formula  case  method  remark  result
pristine (100) surface of TiN  reaction [C6H6N]* + TiBr4 → Br* + [C6H6N]TiBr3 at a full inhibitor layer of aniline (bound by aniline → C6H6N* + ½ H2; 4.5 per nm²), 1.78 nm² of surface per supercell  r2SCAN+rVV10  -  Bader charge of the reacting N atom at the transition state -1.27 e; Bader charge of the reacting Br atom at the transition state -0.60 e
aminated monoclinic HfO2(001), with 3.8 bridging NH2 and 3.8 bridging OH per nm²  reaction N-H* + MoO2Cl2 → N-MoO2Cl* + HCl at a full inhibitor layer of aniline (bound by aniline + NH2* → C6H6N* + NH3; 3.8 per nm²), less one molecule per cell,, 1.06 nm² cell  r2SCAN+rVV10  an unconfirmed saddle; the slab has a lower form  Bader charge of the reacting N atom at the transition state -1.48 e; Bader charge of the reacting H atom at the transition state 0.37 e; Bader charge of the reacting Mo atom at the transition state 2.64 e; Bader charge of the reacting Cl atom at the transition state -0.47 e
amorphous Si3N4, surface groups: 4.3 NH2/nm² + 4.3 NH/nm²  reaction Ru(tmm)(CO)3 → Ru(tmm)(CO)2* + CO (Ru(tmm)(CO)3 = tricarbonyl(trimethylenemethane)ruthenium) at a full inhibitor layer of 1,2-ethanedithiol (bound by ethanedithiol + NH2* → C2H5S2* + NH3; 3.4 per nm²), less one molecule per cell,, 1.16 nm² of surface per supercell  r2SCAN+rVV10  an unconfirmed saddle; one patch of a glass that a learned potential made; the reference layer relaxed to a lower form; the slab has a lower form  Bader charge of the reacting N atom at the transition state -1.58 e; Bader charge of the reacting Ru atom at the transition state 0.83 e; Bader charge of the reacting C atom at the transition state 1.10 e